{"compound": "ScAsSe", "space_group": "P4/nmm", "method": "DFT-PBEsol", "mass density [g/cc]": 5.83, "decomposition energy (negative if stable) [meV per atom]": -24, "N(EF) [per eV per atom]": 0.21}
{"compound": "BaScSb", "space_group": "P4/nmm", "method": "r2SCAN+rVV10", "rigidity modulus [GPa]": 21, "Young's modulus E [GPa]": 53}
{"compound": "BiMgSbO₆", "space_group": "P4₂nm", "method": "hybrid DFT (HSE06)", "calculated energy gap [eV]": 1.78}
{"compound": "silicon diiodide", "space_group": "P3̄m1", "method": "r2SCAN+rVV10", "rigidity modulus [GPa]": 12, "Young's modulus E [GPa]": 29}
{"compound": "TiNb₆V₄O₁₄", "space_group": "C2/c", "system": "gap: HSE06, wavelength: 589, thickness: 500", "method": "r2SCAN+U with independent particles and HSE06's gap, where absorption reaches 1 per μm", "photon energy at which the absorption coefficient reaches 1 μm⁻¹ [eV]": 1.94}
{"compound": "Tm11S15", "space_group": "C2/m", "method": "DFT (r2SCAN)", "spin polarization P of the electric current (P < 0 for minority spin) [%]": 0.00, "lowest Drude plasma frequency in any crystal direction [eV]": 0.37, "largest plasma energy ħω_p along any direction [eV]": 3.09, "electron mean free path–resistivity product λρ_0 [10⁻¹⁶ Ω m²]": 46.7, "ρλ figure of merit along the optimum axis [10⁻¹⁶ Ω m²]": 31.3, "rms Fermi velocity [10⁵ m/s]": 6.05}
{"compound": "ZrCoB₄", "space_group": "Cmmm", "method": "DFT (r2SCAN)", "V/N [Å³ per atom]": 8.7}
{"compound": "HfMn", "space_group": "Pm3̄m", "system": "double counting: fixed, bands: r2scan, kelvin: 600, wavelength: 5000", "method": "r2SCAN+DMFT at 600 K with a fixed double counting, paramagnetic, from the conductivity under 0.5 eV", "plasma energy from the DMFT conductivity integrated up to 0.5 eV [eV]": 4.76}
{"compound": "BaLa5In2", "space_group": "P4/mmm", "method": "DFT (r2SCAN)", "bulk modulus [GPa]": 31}
{"compound": "Sr₃PbS₄", "space_group": "Pm3̄m", "method": "r2SCAN+rVV10", "electron density-of-states effective mass [m_e]": 0.78, "m*_DOS,h [m_e]": 0.18, "minimum interband spacing to the next-higher band over near-edge electron states [eV]": 0.00, "smallest principal value of the conduction-band effective mass tensor [m_e]": 0.24, "electron effective mass in the heaviest direction [m_e]": 0.24, "energy separation between the CBM and the opposite-spin conduction band edge [eV]": 0.00}
{"compound": "thorium(IV) nitride", "space_group": "I4̄3d", "system": "(110) surface", "method": "DFT (r2SCAN)", "surface energy [J/m2]": 1.45}
{"compound": "Dy₂Ni₃P₃O", "space_group": "P4/nmm", "method": "DFT (r2SCAN)", "rigidity modulus [GPa]": 65, "Young's modulus E [GPa]": 167}